Simulation summary

When a neutral Cu interstitial in UO2 (Fm-3m) (24-atom cell, O-rich) is calculated with OFR2 (remark: doubtful: it includes the strain energy of another functional's geometry), the ΔEf is 3.6 eV. We ran r²SCAN on the (0001) face of hexagonal CrRu₃ (#194) (8.4-Å-thick slab) and found that its E_surf is 2.6 J/m^2. We ran TPSS on neutral Vac_Ge (next to 2 Ge and 2 Sn) in tetragonal Sn₂Ge₃ (#80) (cell size N_atoms = 30) and found that its density of electronic states g(E) within roughly 0.4 eV on either side of the Fermi level is 0.210 states/eV per atom. When the (110) face of tetragonal Sc₃Au₂Cu (#123) (9.4-Å-thick slab) is calculated with r2SCAN+rVV10+SOC (remark: doubtful: it includes the strain energy of another functional's geometry), the E_surf is 1.5 J/m^2. When Y_La (7-fold site) in triclinic La₃AuS₆ (#2) (substituted fraction x = 1/9) is calculated with MACE-MPA-0 (machine-learned potential), the energy of substitution is 0.5 eV. We ran HSE on In substituting for Sn in Ca4Sn3GeN8 (R-3m) (1 in 6) and found that its calculated largest spacing between adjacent energy levels near the Fermi level is 1.715 eV, its calculated HOMO-LUMO gap is 0.000 eV, its net spin magnetic moment per cell is 1 Bohr magnetons and its maximum site-projected spin moment is 0.198 Bohr magnetons. When the (100) surface of La2Ir2Pt2P3 (I-4m2) (8.2 Å film) is calculated with r²SCAN, the work function Φ is 4.0 eV. We ran r²SCAN on Sr3Sn2GeF18 (R32) and found that its electron effective mass m* is 0.72 m_0.